Calculated properties

| crystal | symmetry | system | theory | remark | ΔE_sub [eV] |
|---|---|---|---|---|---|
| dicalcium stannate | Pbam, orthorhombic | Ta_{Sn}, sublattice concentration 1/4 | GGA-PBEsol | - | -2.9 |
| Cu5ZnO8 | I-4m2, tetragonal | Li_{Cu} (4-fold site), sublattice concentration 1/10 | GGA-PBEsol | - | -1.8 |
| Sr3TaAl2O9 | P-3m1, trigonal | Ca_{Sr} (site 2 of 2), sublattice concentration 1/9 | r2SCAN+SOC | doubtful: it includes the strain energy of another functional's geometry | 0.2 |
| WAl12 | Im-3 | La substituting for W, 1 in 4 | rev-vdW-DF2 | doubtful: it includes the strain energy of another functional's geometry | 3.1 |
| Cd2HgZn3Se6 | Cm, monoclinic | Cl_{Se} (next to 1 Cd, 2 Hg and 1 Zn), sublattice concentration 1/18 | HSE | - | 0.7 |
| Sn3PtS4Se4 | P3m1 | Ga substituting for Sn (site 1 of 3), 1 in 9 | HSE | doubtful: it includes the strain energy of another functional's geometry | 0.6 |
| TiGaF5 | C2/c, monoclinic | La_{Ti}, sublattice concentration 1/4 | GGA-PBEsol | - | -2.6 |
| ScInS2 | P6_3/mmc, hexagonal | Sb_{S}, sublattice concentration 1/16 | r²SCAN | doubtful: the cells may differ in a second way, such as a distortion that only some of them made, so their differences needn't come from the stated change | 2.8 |
| C15 TiCo2 | Fd-3m | Mo substituting for Co, 1 in 16 | GGA-PBEsol | - | 0.7 |
| Ag3Al | C2/m, monoclinic | Pb_{Al}, sublattice concentration 1/8 | r2SCAN+SOC | doubtful: it includes the strain energy of another functional's geometry | 0.9 |
| silicon(IV) oxide | Cc, monoclinic | Br_{O} (site 2 of 4), sublattice concentration 1/24 | HSE | - | 6.3 |
| TiCu3S4 | P-43m, cubic | Cl_{S}, sublattice concentration 1/16 | MACE-MPA-0 (machine-learned potential) | - | -0.7 |
| Ti3Ge | Pm-3n, cubic | Zn_{Ge}, sublattice concentration 1/8 | HSE | - | 1.3 |
| Mg2ScBiO6 | R3, rhombohedral | Y_{Sc}, sublattice concentration 1/7 | SevenNet-l3i5 (machine-learned potential) | - | 0.2 |
| hexagonal GST147 | - | Re_{Sb} (site 1 of 2), sublattice concentration 1/12 | GGA-PBEsol | doubtful: it includes the strain energy of another functional's geometry | 2.5 |
| ZrCuGe | Pnma | Hf substituting for Zr, 1 in 8 | r²SCAN | - | 0.3 |